DFT results

PBEsol run on SrMoNiP2 in I-4m2 finished: elastic constant C33 = 94.50 GPa, elastic constant C44 = 32.82 GPa, Poisson's ratio (Hill average) = 0.277, longitudinal speed of sound in a polycrystal = 5.118 km/s, transverse speed of sound in a polycrystal = 2.842 km/s, elastic Debye temperature = 360.0 K
WC run on SrMgAl4 in P6/mmm finished: calculated band gap = 0.0 eV
HSE06 run on KGeH3 (potassium germyl) in Pm, Sn_Ge defect, 1 in 6 finished: substitution energy = 0.4 eV
MS1 run on PuH3 (plutonium trihydride) in P63/mmc (remark: not the ground state) finished: density of states within about 0.4 eV of the Fermi level = 1.156 states/eV per atom, spin polarisation near the Fermi level = 98.10 %, largest spin moment on one atom = 4.899 μB